| compound | system | functional | remark | E<sub>B</sub>(Mg 2p3/2) (adsorbate-free surface E<sub>vac</sub> = 0, calibrated to one experimental line) [eV] |
|---|---|---|---|---|
| bare (100) face of MgO | surface Mg atom (bonded to 5 O, and to Cl of the adsorbate; 0.1 Å above the adsorbate-free surface's top heavy atom; one of 4 alike) beside intact adsorbed SiCl4, adsorbed at a surface density of 0.71 × 10¹⁴ per cm² | HSE06 ΔSCF on r2SCAN+rVV10 geometries | its lab check passed, but had no case like this; its calibration, in a metal, may not carry over; a bond of the surface opens | 54.06 |